Lu3AlS6 (R3)
functional: DFT (PBEsol)
lowest eigenvalue of the piezoelectric strain tensor d_3jk (field along polar axis 3): 0.3 pC/N
maximum thickness-shear mode (TSM) coupling k²: 0.2 %
largest transverse piezoelectric stress coefficient e31,f of a film clamped in plane: 0.23 C/m2
highest thin-film figure of merit for energy harvesting (e31,f²/ε): 0.4 GPa

Ac3CuGeO7 (P63)
functional: DFT (r2SCAN)
lowest eigenvalue of the piezoelectric strain tensor d_3jk (field along polar axis 3): -1.5 pC/N
maximum thickness-shear mode (TSM) coupling k²: 0.4 %
largest transverse piezoelectric stress coefficient e31,f of a film clamped in plane: 0.28 C/m2
highest thin-film figure of merit for energy harvesting (e31,f²/ε): 0.4 GPa

LiSSe₆SiY₃ (P2₁, monoclinic)
functional: r²SCAN+rVV10
lowest eigenvalue of the piezoelectric strain tensor d_3jk (field along polar axis 3): -20.0 pC/N
maximum thickness-shear mode (TSM) coupling k²: 19.8 %
largest transverse piezoelectric stress coefficient e31,f of a film clamped in plane: 1.39 C/m2
highest thin-film figure of merit for energy harvesting (e31,f²/ε): 10.9 GPa

K₂Mo₄O₁₃ (P6, hexagonal)
functional: DFT (r2SCAN)
lowest eigenvalue of the piezoelectric strain tensor d_3jk (field along polar axis 3): -12.5 pC/N
maximum thickness-shear mode (TSM) coupling k²: 16.4 %
largest transverse piezoelectric stress coefficient e31,f of a film clamped in plane: 1.52 C/m2
highest thin-film figure of merit for energy harvesting (e31,f²/ε): 13.9 GPa

rhombohedral Cl₃CsGe
functional: DFT (PBEsol)
lowest eigenvalue of the piezoelectric strain tensor d_3jk (field along polar axis 3): 12.4 pC/N
maximum thickness-shear mode (TSM) coupling k²: 10.8 %
largest transverse piezoelectric stress coefficient e31,f of a film clamped in plane: 0.29 C/m2
highest thin-film figure of merit for energy harvesting (e31,f²/ε): 0.5 GPa

ordered Na₀.₂₅Li₀.₇₅I (Pca2₁, orthorhombic)
functional: DFT (r2SCAN)
lowest eigenvalue of the piezoelectric strain tensor d_3jk (field along polar axis 3): -18.3 pC/N
maximum thickness-shear mode (TSM) coupling k²: 17.5 %
largest transverse piezoelectric stress coefficient e31,f of a film clamped in plane: 0.35 C/m2
highest thin-film figure of merit for energy harvesting (e31,f²/ε): 2.3 GPa

Cs₂Se₂Te (Cmc2₁, orthorhombic)
functional: r²SCAN+rVV10
lowest eigenvalue of the piezoelectric strain tensor d_3jk (field along polar axis 3): -4.9 pC/N
maximum thickness-shear mode (TSM) coupling k²: 7.1 %
largest transverse piezoelectric stress coefficient e31,f of a film clamped in plane: 0.23 C/m2
highest thin-film figure of merit for energy harvesting (e31,f²/ε): 0.7 GPa

russellite Bi₂O₆W
functional: DFT (r2SCAN)
lowest eigenvalue of the piezoelectric strain tensor d_3jk (field along polar axis 3): -3.0 pC/N
maximum thickness-shear mode (TSM) coupling k²: 42.8 %
largest transverse piezoelectric stress coefficient e31,f of a film clamped in plane: 2.44 C/m2
highest thin-film figure of merit for energy harvesting (e31,f²/ε): 15.0 GPa